DFT results

r2SCAN+D3(BJ)-ATM run on MoReS4 (Pm), two-dimensional (2D) nanosheet, 1L nanosheet finished: cleavage energy = 0.32 J/m2